aqueous [Ga(HCO3)(OH)(H2O)4]⁺ ion, octahedral, singlet, ligand bound by 1 O, protonated at O; ligand, in any protonation state: carbonate
functional: ωB97M-V/SMD//B3LYP-D4 with no outer waters
WBI(Ga–O_ligand): 0.44
Wiberg bond order of the Ga–hydroxide bond: 0.66
lowest Wiberg index between gallium and an aqua ligand: 0.34
greatest Ga–Ow Wiberg index among the water ligands: 0.38

[Ga(H2PO2)(H2O)5]2+ (solvent: water), octahedral, singlet, ligand bound by 1 O; ligand, in any protonation state: hypophosphite
functional: ωB97M-V/SMD//B3LYP-D4 with no outer waters
WBI(Ga–O_ligand): 0.53
lowest Wiberg index between gallium and an aqua ligand: 0.38
greatest Ga–Ow Wiberg index among the water ligands: 0.42